InGa4Al in C2/m by r2SCAN -> indium 5s occupation number per atom 1.1, occupied In 5s band center relative to the Fermi level -5.08 eV, indium 5p occupation number per atom 1.6, occupied In 5p band center relative to the Fermi level -4.13 eV, gallium 4s occupation number per atom 1.1, occupied Ga 4s band center relative to the Fermi level -6.10 eV
YZnGe in P6₃/mmc by r2SCAN -> yttrium 4d occupation number per atom 2.3, occupied Y 4d band center relative to the Fermi level -2.58 eV, zinc 3d occupation number per atom 9.9, occupied Zn 3d band center relative to the Fermi level -7.88 eV, germanium 4s occupation number per atom 1.4, occupied Ge 4s band center relative to the Fermi level -9.16 eV